* boron nitride in F$\bar{4}$3m, No. 216, nitrogen vacancy complexed with sulfur substituting for nitrogen (V$_\text{N}$–S$_\text{N}$), charge +1, spin 1/2, about Cs symmetry, nucleus: B with 4 N at 1.55 to 1.57 Å, 2.45 Å from the atom with the most spin, mean of 2 alike: DFT-HSE06 (remark: a lower, rearranged state exists; in a test radical the isotropic part was over 25% off the all-electron value) smallest-magnitude ¹¹B A-tensor principal component 7.14 MHz, middle ¹¹B hyperfine tensor eigenvalue (ordered by magnitude) 7.37 MHz, principal ¹¹B hyperfine coupling constant with the largest absolute value 10.4 MHz, core-polarization contribution to the ¹¹B isotropic hyperfine coupling constant -0.71 MHz
* magnesium monoxide, titanium substituting for magnesium complexed with boron substituting for magnesium (Ti$_\text{Mg}$–B$_\text{Mg}$), charge 0, spin 3/2, about C1 symmetry, nucleus: B with 3 O at 1.51 to 1.54 Å and 3 Mg at 2.51 to 2.54 Å, part of the defect, 3.03 Å from the atom with the most spin: DFT-HSE06 (remark: a state with opposed spins is lower; the ground state is unsure; in a test radical the isotropic part was over 25% off the all-electron value) smallest-magnitude ¹¹B A-tensor principal component 210 MHz, middle ¹¹B hyperfine tensor eigenvalue (ordered by magnitude) 212 MHz, principal ¹¹B hyperfine coupling constant with the largest absolute value 248 MHz, core-polarization contribution to the ¹¹B isotropic hyperfine coupling constant -11.6 MHz
* wurtzite AlN in P63mc, B on Al's site next to B on Al's site, charge -1, spin 1/2, about C1 symmetry, nucleus: B with 3 N at 1.58 to 1.59 Å, part of the defect and with the most spin: DFT-HSE06 (remark: this charge is never the stable one; in a test radical the isotropic part was over 25% off the all-electron value) smallest-magnitude ¹¹B A-tensor principal component 61.6 MHz, middle ¹¹B hyperfine tensor eigenvalue (ordered by magnitude) 61.6 MHz, principal ¹¹B hyperfine coupling constant with the largest absolute value 160 MHz, core-polarization contribution to the ¹¹B isotropic hyperfine coupling constant -44.5 MHz